Calculated properties

formula & space group & system & theory & result \\
\hline
trigonal TaAlSi (tantalum aluminum silicide) & P3212, No. 153 & (0001) slab, 13.5 Å thick layer & GGA-PBEsol & theoretical Eg 0.00 eV \\
hexagonal intermetallic VSn2 & P6422, No. 181 & - & v2-sregTM & average DOS within approximately ±0.2 eV of the Fermi level 0.559 states/eV per atom; spin polarisation of the electronic states near the Fermi level 11.91 %; largest local magnetic moment (spin contribution) 0.957 μ_B \\